According to r²SCAN+rVV10, a parallel bilayer of H-WTe2 on PtS2 sliding from AbC AbA to AbC BcB stacking (sites labeled bottom to top, uppercase for anions and lowercase for cations, strained to the same lattice parameter) (remark: not checked against measurements) has a sliding barrier (out of AbC BcB stacking) of 27.54 meV per unit cell, a sliding barrier per area (out of AbC BcB stacking) of 2.547 meV/Å², a sliding barrier (out of AbC AbA stacking) of 10.57 meV per unit cell and a peak interlayer shear stress (out of AbC BcB stacking) of 531 MPa. According to LAK on r²SCAN geometries, Ge-doped MgZnO2 (Pmc2₁), 6.25% Ge_Mg, 1.3×10²¹ cm⁻³ (ordered alloy, periodically repeated neutral dopants, lattice constants fixed at the undoped r2SCAN values, no SOC) (remark: not checked against measurements; the conduction band edge is ill-defined) has a doping-induced shift of the lowest level of the split conduction band edge of -1.510 eV, a spectral weight of the lowest sublevel of the split CBM of 25 %, an energy of the second-lowest split conduction-band-edge level in the doped crystal relative to the undoped edge of 0.430 eV and a spectral weight (split conduction band edge, 2nd-lowest level) of 71 %. At the r²SCAN level, an O atom (neighbours Zn at 1.93 Å (which has 3 O), Zn at 2.01 Å (5 O), In at 2.03 Å (4 O); 2.36 Å from the defect) at an O vacancy with one H 3.3 Å away (charge 0; as H on metal; the missing O was bonded to 4 Zn; the metals nearest to the vacant site are In at 1.8 Å, Zn at 2.0 Å, Zn at 2.1 Å, In at 2.5 Å and Zn at 3.4 Å) in amorphous In-Zn mixed oxide with a molar In-to-Zn ratio of 1:5 (remark: a learned potential made the glass; it may ionize in a larger cell; this form is never the stable one in HSE06) shows a site-projected s spin magnetisation (PAW sphere) of 0.002 electrons and a p-orbital spin population in the atom's PAW sphere of 0.074 electrons. At the r²SCAN+rVV10 level, a free-standing (110) film of 6 cation layers cut from rutile (P42/mnm) GeO2 (2×1 cell, bare, doped with 2 Sc for Ge and 1 O vacancy per 36 Å² cell, dopants in the outermost cation layer) (remark: not checked against measurements) shows a mean change on doping in the bond vectors of cation layer 1, counted from the face near the dopants of 1.10 Å, a mean change on doping in the bond vectors of cation layer 2, counted from the face near the dopants of 0.19 Å, a mean change on doping in the bond vectors of cation layer 3, counted from the face near the dopants of 0.04 Å, a mean change on doping in the bond vectors of cation layer 4, counted from the face near the dopants of 0.01 Å, a mean change on doping in the bond vectors of cation layer 5, counted from the face near the dopants of 0.01 Å and a mean change on doping in the bond vectors of cation layer 6, counted from the face near the dopants of 0.01 Å. According to GGA-PBEsol, a foreign Pt atom on the (110) crystal face of cubic Mo (molybdenum) (Im-3m, No. 229) (unreconstructed vicinal (5 4 -1) surface, steps along [1-11], terrace width 11.5 Å, one Pt atom per 8.1 Å of step length) (remark: the same calculation in r2SCAN+rVV10 missed its lab check) has an E_terrace − E_step (total energies at the most stable site of each kind, positive if the step is preferred) of 0.21 eV, a shift in step-edge energy per unit length for terrace-to-step transfer of platinum of -26 meV/Å, a log10 of the step-to-terrace site occupancy ratio (most stable site of each, dilute Boltzmann estimate at 25 °C) of 3.5, a log10 of the step-to-terrace site occupancy ratio (most stable site of each, dilute Boltzmann estimate at 200 °C) of 2.2 and a log10 of the step-to-terrace site occupancy ratio (most stable site of each, dilute Boltzmann estimate at 400 °C) of 1.6. According to HSE, the Ti–Sc complex (Ti_Mg–Sc_Mg) in periclase (magnesia) (charge 0, spin 3/2, about C2v symmetry, nucleus: O with 5 Mg at 2.09 to 2.14 Å and 1 Sc at 2.13 Å, 3.55 Å from the atom with the most spin, mean of 2 alike) has a ¹⁷O HFC principal value A_ii (lowest in magnitude) of -0.10 MHz, an intermediate-magnitude principal value of the ¹⁷O hyperfine tensor of -0.20 MHz, a ¹⁷O A-tensor eigenvalue of largest magnitude of -1.76 MHz and an A_iso^core(¹⁷O) of 0.13 MHz. According to r²SCAN, the Ti–In complex (Ti_Hf–In_Hf) in monoclinic hafnium dioxide (charge state -1) (remark: such values missed their lab check) has an initial-state chemical shift of the oxygen 1s binding energy for one atom 0.7 Å from the centre of the defect, referenced to the perfect lattice of 0.20 eV, an initial-state chemical shift of the oxygen 1s binding energy for one atom 2.3 Å from the centre of the defect, referenced to the perfect lattice of 0.01 eV, an oxygen 1s initial-state core-level shift (CLS) in binding energy with respect to the pristine crystal, for the one atom with the lower value among 2 inequivalent types 2.4 Å from the center of the defect of -0.22 eV, an initial-state ΔE_B(O 1s) w.r.t. perfect crystal (one atom at r = 2.4 Å from defect center, higher-valued of 2 site types at this r) of 0.07 eV, an oxygen 1s initial-state core-level shift (CLS) in binding energy with respect to the pristine crystal, for the one atom with the lower value among 2 inequivalent types 2.9 Å from the center of the defect of -0.39 eV and an initial-state ΔE_B(O 1s) w.r.t. perfect crystal (one atom at r = 2.9 Å from defect center, higher-valued of 2 site types at this r) of -0.25 eV. At the PBE0-D3(BJ)//ωB97X-D3(BJ) level, the gas-phase oxidative addition NbCp(CO)3 + SiH2Cl2 → Nb(SiH2Cl)CpCl(CO)3 (remark: the same calculation in ωB97M-V missed its lab check on activation energies; part of the path wasn't followed, so the barrier may be higher) shows an activation enthalpy at 298 K relative to the separated reactants on the singlet surface of -30.7 kJ/mol. According to binary-encounter-Bethe (BEB) theory on G0W0 levels//ωB97X-D3(BJ), gaseous ReOF4 (name: tetrafluorooxorhenium) (remark: not checked against measurements) has a total electron ionization (EI) cross-section maximum of 10.2 Å² and an electron energy at the peak of the ionisation cross section of 112 eV. At the PBEsol ΔSCF on r²SCAN+rVV10 geometries level, a C atom (in C4H10AlO; bonded to 3 H and C; one of 2 alike) of the adsorbed product of the step O-H* + AlMe2(OiPr) → O-AlMe(OiPr)* + CH4 on hydroxylated h-La2O3(0001) with 10.0 OH nm⁻² (surface coverage 0.83 nm⁻²) (remark: not checked against measurements; one of several forms of this termination; the surface is metastable, as it has a lower form; the product may have lower forms; a little less sure, as it converged slowly) shows a ΔE_B(C 1s) vs. C bonded to 3 H and C in AlMe2(OiPr)(g) of -1.37 eV. At the GGA-PBEsol level, the band of the Ga-O stretch of OH bonded to Ga (one mode per cell) at the reacting site after the step O-AlCl2* + H2O → O-AlCl(OH)* + HCl (earlier: AlCl3 monomer binds at O-H and loses Cl as HCl) on amorphous InGaZnO4 surface with 6.9 OH groups per nm² (cell area 1.2 nm²) (remark: not checked against measurements; one small patch, and a learned potential made the glass; the product may have lower forms) shows an IR band intensity per simulation cell (electric field along the surface normal) of 11 km/mol. At the HSE level, the La–Al complex (La_Zr–Al_Zr) in m-zirconium oxide (charge -1, spin 1/2, about C1 symmetry, nucleus: O with 3 Zr at 2.05 to 2.14 Å, 4.8 Å from the atom with the most spin) (remark: this charge is never the stable one) shows an isotropic ¹⁷O HFCC of -4.26 MHz, an anisotropic part b of the ¹⁷O hyperfine interaction (A∥ = a_iso + 2b) of -2.94 MHz, a ¹⁷O NQCC of -0.57 MHz, a η of 0.47, an atomic spin population (Voronoi partitioning) of 0.016 electrons and a l = 0 projected spin population in the atom's PAW sphere of 0.001 electrons. According to r²SCAN+rVV10, the reaction Al-O + NH3 → Al-NH2 + H-O of one molecule with one Al-O bond in amorphous phase of LaAlO3 (at one 1.81 Å bond picked as typical, with the attacked Al bonded to 4 O, and the leaving O to 2 Al and 2 La at angles of 94°, 97° and 158° to the bond, at the transition state) (remark: a learned potential made the glass; other bonds change too; the attacked bond doesn't fully break) has an Al–O distance (attacked atom to leaving atom) of 1.87 Å, a separation between the Al under attack and the incoming molecule's N of 2.42 Å, a N–H distance (N from the molecule, H the transferred atom) of 2.12 Å and a distance between the leaving-group oxygen and the transferring hydrogen of 0.97 Å. At the PBE0-D3(BJ)/SMD//B3LYP-D4 level, the breaking of the germanium-germanium bond in Ge(OH)2F-GeH3 (a molecular model of germanium) by the OH⁻ ion in water (microsolvated by 3 extra waters, 1 mol/L etchant, associative route) (remark: this method missed its lab check) shows a Gibbs free energy of intermediate 3 (bond cleaved, new group on the central atom) relative to the separated reactants at 25 °C of 64.5 kJ/mol, a ΔG(TS4) vs. separated reactants (H transfer, 25 °C) of 63.2 kJ/mol and a ΔG_PC relative to isolated reactants (T = 25 °C) of -18.2 kJ/mol. At the RPBE level, an ordered alloy with Te on 1 of 8 As sites in GaAs (F-43m) (neutral Ga8As7Te cell of symmetry F-43m) shows an average cell edge a reduced to the host unit cell of 5.921 Å. At the r²SCAN on r²SCAN+rVV10 geometries level, intact adsorbed (1,3-cyclohexadiene)(methylcyclopentadienyl)iridium on Ir(111) with a quarter monolayer of O adsorbed at fcc hollows in a (2×2) pattern (surface coverage 0.98 nm⁻²) (remark: partly dissociated, with a bond stretched by over 18%; a bond of the surface opens) shows a work function of the adsorbate-covered surface of 4.00 eV.